DFT results

Task: estimate the HSE06 result for Ca2In2O5 (I-42m).
Answer: theoretical smallest direct gap 3.067 eV and hole effective mass (harmonic mean over directions) 1.577 mₑ

Q: What does SG4 give for Na4BaAs2 (R-3m)?
A: The bulk modulus B_0 is 28 GPa.

Q: What does PET-MAD-S 1.6 (machine-learned potential) give for GaAl4P5 (I-4) (-0.5% biaxial strain in the (110) plane)?
A: The energy relative to the unstrained structure is 0.516 meV atom⁻¹ and the average in-plane stress (σ_xx + σ_yy)/2 (tensile > 0) is -0.786 GPa.

Task: estimate the PBEsol result for MgHg3ZnTe5 (R3m).
Answer: theoretical bandgap 0.00 eV

Task: estimate the HSE06 result for Cs2Na2TiTe4 (C222) (remark: without LO-TO splitting).
Answer: highest Γ-point phonon frequency 289 1/cm

Task: estimate the PBEsol result for B3N2As (I-4m2) (uniaxially strained by -3.6% along [001], zero transverse strain).
Answer: theoretical smallest direct gap 0.851 eV

Q: What does MACE-MPA-0+D3(BJ) (machine-learned potential) give for Cu2CdGeTe4 (I-42m) (at p = 2 GPa)?
A: The lowest q = 0 optical phonon frequency ν_opt (minus sign if imaginary) is 32.95 1/cm.

Task: estimate the r²SCAN+D3(BJ) result for ordered ZnSe0.5S0.5 (Cm).
Answer: formation energy per atom -0.92 eV atom⁻¹

Task: estimate the SevenNet-l3i5 (machine-learned potential) result for SrPtZnAl2 (I4mm).
Answer: mean atomic volume 20.9 Å3/atom

Q: What does r²SCAN+rVV10+SOC give for Pt4S2SeOTe4 (Cm)?
A: The mean atomic volume is 20.7 Å3/atom.

Task: estimate the HISS result for KGeSb (P6_3mc).
Answer: mean atomic volume 31.9 Å3/atom

Q: What does PBEsol give for YCd5 (F-43m)?
A: The near-Fermi-level density of states (DOS, window half-width ≈ 0.2 eV) is 0.462 states/eV per atom, the second-order elastic constant C11 is 60.68 GPa, the second-order elastic constant C12 is 63.14 GPa and the second-order elastic constant C44 is 19.66 GPa.

Task: estimate the r2SCAN result for ZnBeSe2 (I-42d) (shear strain of +1.5% between the [110] and [001] directions).
Answer: nearest-neighbor distance averaged over all atoms 2.291 Å, shortest Zn–neighbor distance in the first coordination shell 2.439 Å and maximum distance from Zn to its first-shell neighbors 2.450 Å

Q: What does MS2 give for MgIrAgAl (F-43m) (fixed MgIrRhAl cell)?
A: The near-Fermi-level density of states (DOS, window half-width ≈ 0.2 eV) is 0.320 states/eV per atom and the Fermi-surface average of v_F is 9.055 10⁵ m/s.

Task: estimate the PET-OMat-S (machine-learned potential) result for ScRhZn2 (I4/mmm).
Answer: polycrystalline shear modulus in the Voigt-Reuss-Hill approximation 40.65 GPa, aggregate Young's modulus Y (VRH) 109.0 GPa, second-order elastic constant C11 148.9 GPa, second-order elastic constant C12 121.7 GPa, second-order elastic constant C13 85.77 GPa and second-order elastic constant C33 144.8 GPa

Q: What does HSE06 give for Hf2Mo (I4/mmm)?
A: The near-Fermi-level density of states (DOS, window half-width ≈ 0.2 eV) is 0.905 states/eV per atom and the Fermi-surface average of v_F is 3.906 10⁵ m/s.